Compound & Symmetry & Case & Theory & Remark & Result \\
\hline
BaPd7ClF15 & R3 & (01-12) surface & r2SCAN meta-GGA & - & surface energy 0.52 J/m² \\
Zr₂O₂SeS & P4/nmm & - & r²SCAN+rVV10 & - & formation energy -2.75 eV per atom \\
WMnNdNaO₆ & Pc & - & HSE06 hybrid DFT & - & volume 12.3 Å³ per atom \\
Sn₇Ti₃AlSbO₁₆ & C2/m & - & r2SCAN meta-GGA & - & net magnetic moment 0.00 μB per atom \\
KBaScWO6 & P3m1 & - & r2SCAN meta-GGA & - & theoretical band gap 2.71 eV \\
LaTh3C4 & Cm & - & r²SCAN+rVV10 & - & density 8.82 g/cm³; cohesive energy 7.10 eV/atom; states at Fermi level 0.47 per eV per atom \\
Ca3Fe3SbSi2O14 & P321 & - & r²SCAN+U & the magnetic order is undecided & net magnetic moment 0.22 μB per atom \\
K6Li3Al3Sb2As4 & C222 & As vacancy & a hydrogen-like model (on r²SCAN+rVV10's band mass) & a hydrogen-like estimate & defect's donor level by HSE06, below the conduction-band bottom 0.02 eV \\
CdCa₂O₃ & C2/c & - & HSE06 hybrid DFT & - & theoretical band gap 3.50 eV \\
ordered Ta₀.₂₅Nb₀.₇₅N & P-6m2 & - & r2SCAN meta-GGA & - & bulk modulus 339 GPa \\
Ir₃Ni₄Y₂Ba₂H₂ & C2/m & - & r2SCAN meta-GGA & - & volume 21.1 Å³ per atom \\
Sc₆B₆N₂HF & R3m & - & r2SCAN meta-GGA & - & net magnetic moment 0.00 μB per atom \\
TiLiSiN₃ & Cc & - & r2SCAN meta-GGA & - & bulk modulus 121 GPa \\
Sr10Ca2Ga4Al10O32Te & I-4 & - & r2SCAN meta-GGA & - & density 3.76 g/cm³; energy above competing phases 16 meV/atom; cohesive energy 5.80 eV/atom \\
Al₃K₃Cs₆H₄F₁₄ & Immm & - & r2SCAN meta-GGA & - & bulk modulus 37 GPa \\
Pd₂SbAs₂P & P2/c & - & r2SCAN meta-GGA & - & density 6.79 g/cm³; energy above competing phases 84 meV/atom; cohesive energy 3.61 eV/atom \\